Calculated properties

orthorhombic ordered Fe₃Al₀.₅Ga₀.₅ (space group Pmmn), superlattice with 2/2 periodicity by r2SCAN meta-GGA -> net magnetization 1.77 μ_B/atom
orthorhombic ordered Pb₂CdSe₁.₅S₁.₅ (space group Pmmm), superlattice with 1/1 periodicity by PET-OMAD-S (machine-learned potential) -> bulk modulus K 58 GPa
orthorhombic PdB (space group Pnma) by MN15-L -> near-Fermi-level density of states (DOS, window half-width ≈ 0.4 eV) 0.356 states/eV per atom
inverse Heusler Fe₂NiGa by RPA@PBEsol (remark: doubtful: it includes the strain energy of another functional's geometry) -> formation energy -0.20 eV atom⁻¹
monoclinic TiSnSe₄ (space group C2/m) by SCAN+rVV10 -> near-Fermi-level density of states (DOS, window half-width ≈ 0.4 eV) 0.314 states/eV per atom
monoclinic ordered CaMo₀.₅W₀.₅O₄ (space group P2/c), superlattice with 2/2 periodicity by r2SCAN meta-GGA -> electron effective mass 3.39 m₀
tetragonal ordered Sr₀.₅Ca₀.₅RhO (space group P-4m2), superlattice with 1/1 periodicity by LAK (remark: doubtful: it includes the strain energy of another functional's geometry) -> formation energy -1.44 eV atom⁻¹
Re2AlGaSi2 (space group P21/m), 2 + 2 superlattice by DFT (PBEsol) (remark: doubtful: the gap is so narrow that the bands may be inverted) -> hole effective mass m_h* harmonically averaged over directions 0.243 m₀
orthorhombic LaCuAuGaGe (space group Imm2), superlattice with 1/1 periodicity by HSE06 hybrid DFT -> cell volume per atom 19.7 Å^3/atom
tetragonal ordered TiTaGe₀.₅Si₀.₅ (space group P4mm) by DFT (PBEsol) -> formation energy -0.56 eV atom⁻¹
tetragonal TiRh₄Cd₂Al (space group P4/mmm) by PET-MAD-S 1.6 (machine-learned potential) -> bulk modulus K 174 GPa
trigonal NiSnBi₂ (space group P3m1) by DFT (PBEsol) -> formation energy 0.28 eV atom⁻¹
trigonal VSe₂ (vanadium(IV) selenide) (space group P-3m1) by rev-vdW-DF2 (remark: not the ground state; doubtful) -> near-Fermi-level density of states (DOS, window half-width ≈ 0.4 eV) 0.681 states/eV per atom
tetragonal Zr₄NiCo (space group I422) by r2SCAN meta-GGA -> ρ 7.330 g/cm³, average nearest-neighbor distance 2.714 angstrom, unit-cell parameter a 6.383 angstrom, lattice constant c 5.366 angstrom, average distance d_avg from Ni to the 10 nearest atoms 2.720 angstrom
monoclinic TiIr₂ (space group C2/m) by DFT (PBEsol) -> cell volume per atom 14.3 Å^3/atom
trigonal BaSi2 (space group P-3m1) by r2SCAN meta-GGA -> spectral reflectance at 589 nm 39.85 %, optical constant n at 589 nm 3.377, extinction coefficient k at 589 nm 1.817, optical constant n at 193 nm 1.023, extinction coefficient k at 193 nm 2.205